Simulation summary

crystal & space group & system & theory & dilatation ΔV/V [%] \\
\hline
Co$_2$LaYSi$_2$ & P4mm, no. 99 & at p = 4 GPa & GGA-PBEsol & -4.466 \\
RuCoSi$_2$ & P4mm, no. 99 & at p = 9 GPa & GGA-PBE & -4.021 \\